Calculated properties

amorphous Si2N2O with 1.7 NH2, 3.4 OH and 3.4 NH per nm², In atom (bonded to 3 C, and to O of the surface) of intact adsorbed InMe3, coverage 0.85 per nm² by PBEsol ΔSCF on r2SCAN+rVV10 geometries (remark: its lab check passed, but had no case like this; one small patch, and a learned potential made the glass; the surface is metastable, as it has a lower form; its calibration, in a metal, may not carry over) → core-level In 3d5/2 binding energy (from the vacuum level of the adsorbate-free surface, calibrated to one measured line) 448.81 eV
hydroxylated bixbyite In2O3(111), with 3.4 bridging OH per nm², surface In atom (bonded to 5 O; 1.5 Å below the adsorbate-free surface's top heavy atom) beside the adsorbed product of the step O-InMe2* + H2O2 → O-InMe(OMe)* + H2O (earlier: InMe3 binds at O-H and loses Me as CH4), coverage 0.56 per nm² by PBEsol ΔSCF on r2SCAN+rVV10 geometries (remark: its lab check passed, but had no case like this; its calibration, in a metal, may not carry over; the product may have lower forms) → core-level In 3d5/2 binding energy (from the vacuum level of the adsorbate-free surface, calibrated to one measured line) 448.67 eV
bare InP(110), surface In atom (bonded to 3 P, and to N of the adsorbate; 0.1 Å below the adsorbate-free surface's top heavy atom) beside the adsorbed product of the step NH3 → NH2* + H* (NH3 dissociates at a bond to H), coverage 0.68 per nm² by PBEsol ΔSCF on r2SCAN+rVV10 geometries (remark: its lab check passed, but had no case like this; its calibration, in a metal, may not carry over; the product may have lower forms) → core-level In 3d5/2 binding energy (from the vacuum level of the adsorbate-free surface, calibrated to one measured line) 448.83 eV
(NH$_{2}$ + H)/Si(100)-(2×1) (one pair per dimer, all NH$_{2}$ on one side of the row), In atom (in C2H6In; bonded to 2 C, and to 2 N of the surface) of the adsorbed product of the step N-H* + InMe3 → N-InMe2* + CH4, adsorbed at a surface density of 0.85 × 10¹⁴ per cm² by HSE06 ΔSCF on r2SCAN+rVV10 geometries (remark: its lab check passed, but had no case like this; its calibration, in a metal, may not carry over; the product may have lower forms) → core-level In 3d5/2 binding energy (from the vacuum level of the adsorbate-free surface, calibrated to one measured line) 448.44 eV